Computed values

mBEEF gives monoclinic Ag2HgSiSe3Te (Cm) a calculated VBM–CBM gap of 0.31 eV.
PBEsol gives Sn5SSe4 (I4/mmm) (remark: without LO-TO splitting) a highest-frequency Γ mode without LO–TO splitting of 173 cm-1.